First-principles data

When the reaction Hacac* → acac* + H* on Al/Ru-terminated RuAl(110) (Hacac: acetylacetone (enol), acac: acetylacetonate) is calculated with harmonic transition-state theory on r2SCAN+rVV10//rev-vdW-DF2 (remark: the same calculation in rev-vdW-DF2 missed its lab check on barriers; the slab's lower magnetic state isn't used), the decadic logarithm of the forward rate coefficient in s⁻¹ at 200 °C is 10.1, the decadic logarithm of the forward rate coefficient in s⁻¹ at 300 °C is 10.6, the decadic logarithm of the forward rate coefficient in s⁻¹ at 400 °C is 11.0, the log₁₀(k_−1/s⁻¹), reverse step, per site with θ = 1 for each reacting adsorbate, T = 300 °C is 1.1 and the log₁₀ of the surface reaction probability per collision from the gas phase at 300 °C is 0.0. When the reaction Ru(dmbd)(CO)3* → Ru(CH3C(CH2)C(CH2)CH2)(CO)3* + H* on Ru(10-15) precovered with 11.8 H per nm² (1.69 nm² cell, dmbd: 2,3-dimethylbutadiene) is calculated with harmonic transition-state theory on rev-vdW-DF2 (remark: this method missed its lab check on clean surfaces' barriers; an adsorbed state may be short-lived; it may split as it lands; may be too fast, as any rise to the separated fragments isn't counted), the decadic logarithm of the forward rate coefficient in s⁻¹ at 200 °C is -2.7, the decadic logarithm of the forward rate coefficient in s⁻¹ at 300 °C is -0.2 and the decadic logarithm of the forward rate coefficient in s⁻¹ at 400 °C is 1.6. We ran harmonic transition-state theory on r2SCAN+rVV10//rev-vdW-DF2 on the reaction CHNH2* → NH2* + CH* on Al-terminated NiAl(100) (remark: the same calculation in rev-vdW-DF2 missed its lab check on barriers) and found that its decadic logarithm of the forward rate coefficient in s⁻¹ at 200 °C is 4.9, its decadic logarithm of the forward rate coefficient in s⁻¹ at 300 °C is 6.5, its decadic logarithm of the forward rate coefficient in s⁻¹ at 400 °C is 7.7 and its log₁₀(k_−1/s⁻¹), reverse step, per site with θ = 1 for each reacting adsorbate, T = 300 °C is -7.9. When the dissociation of SiBr3Cl* into SiBr2Cl* and Br* on the Si-terminated HfSi(210) surface (lattice parameters b < c < a) is calculated with harmonic transition-state theory on rev-vdW-DF2 (remark: this method missed its lab check on barriers), the decadic logarithm of the forward rate coefficient in s⁻¹ at 200 °C is 11.7, the decadic logarithm of the forward rate coefficient in s⁻¹ at 300 °C is 11.9, the decadic logarithm of the forward rate coefficient in s⁻¹ at 400 °C is 12.0, the log₁₀(k_−1/s⁻¹), reverse step, per site with θ = 1 for each reacting adsorbate, T = 300 °C is -9.8 and the log₁₀ of the surface reaction probability per collision from the gas phase at 300 °C is 0.0. When the reaction ZrCl4* + SiI3* → ZrCl3* + SiClI3* on Si-terminated ZrSi2(021) (axes c < a < b) is calculated with harmonic transition-state theory on rev-vdW-DF2 (remark: this method missed its lab check on barriers; close to its periodic image, so may depend on the cell's size; only an estimate, as no saddle converged; further bonds break past the saddle), the log10 of the forward reaction rate per site in s⁻¹ at unit coverages and 200 °C is 0.6, the log10 of the forward reaction rate per site in s⁻¹ at unit coverages and 300 °C is 2.8, the log10 of the forward reaction rate per site in s⁻¹ at unit coverages and 400 °C is 4.4 and the log₁₀(k_−1/s⁻¹), reverse step, per site with θ = 1 for each reacting adsorbate, T = 300 °C is 9.6. When the reaction CH3OH* → CH3O* + H* on Al-terminated Ni2Al3(10-11) is calculated with harmonic transition-state theory on RPBE//rev-vdW-DF2, the decadic logarithm of the forward rate coefficient in s⁻¹ at 200 °C is 11.0, the decadic logarithm of the forward rate coefficient in s⁻¹ at 300 °C is 11.3, the decadic logarithm of the forward rate coefficient in s⁻¹ at 400 °C is 11.5, the log₁₀(k_−1/s⁻¹), reverse step, per site with θ = 1 for each reacting adsorbate, T = 300 °C is -1.6 and the log₁₀ of the surface reaction probability per collision from the gas phase at 300 °C is -1.2. We ran harmonic transition-state theory on rev-vdW-DF2 on the reaction CHCHCCH(O)CH2CH2CCH* → CHCHCCH(O)CH2CH2CC* + H* on Rh(100) (remark: this method missed its lab check on barriers) and found that its decadic logarithm of the forward rate coefficient in s⁻¹ at 200 °C is 7.2, its decadic logarithm of the forward rate coefficient in s⁻¹ at 300 °C is 8.3, its decadic logarithm of the forward rate coefficient in s⁻¹ at 400 °C is 9.1 and its log₁₀(k_−1/s⁻¹), reverse step, per site with θ = 1 for each reacting adsorbate, T = 300 °C is 6.5. When the reaction SiH3CH3* → CH3* + SiH3* on Ru/Si-terminated CsCl-type RuSi(110) precovered with 6.2 CO per nm² (0.97 nm² cell) is calculated with harmonic transition-state theory on optB88-vdW//rev-vdW-DF2 (remark: the same calculation in rev-vdW-DF2 missed its lab check on clean surfaces' barriers; it may split as it lands; the surface itself rearranges), the decadic logarithm of the forward rate coefficient in s⁻¹ at 200 °C is -3.6, the decadic logarithm of the forward rate coefficient in s⁻¹ at 300 °C is -0.8 and the decadic logarithm of the forward rate coefficient in s⁻¹ at 400 °C is 1.1.